{"formula": "KVTeO₅", "sg": "No. 2", "xc": "DD-r²SCANH with spin-orbit coupling", "energy by which the lowest direct gap exceeds the band gap with the DD-r2SCANH functional [eV]": 0.04}
{"formula": "Cs₄Mo₃O₁₀(OH)₂", "sg": "No. 1", "xc": "DD-r²SCANH with spin-orbit coupling", "energy by which the lowest direct gap exceeds the band gap with the DD-r2SCANH functional [eV]": 0.07}
{"formula": "orthorhombic bismuth metasilicate", "sg": "No. 36", "xc": "DD-r²SCANH with spin-orbit coupling", "energy by which the lowest direct gap exceeds the band gap with the DD-r2SCANH functional [eV]": 0.07}
{"formula": "CsLi2(OH)3", "sg": "P21/m", "xc": "DD-r²SCANH with spin-orbit coupling", "energy by which the lowest direct gap exceeds the band gap with the DD-r2SCANH functional [eV]": 0.00}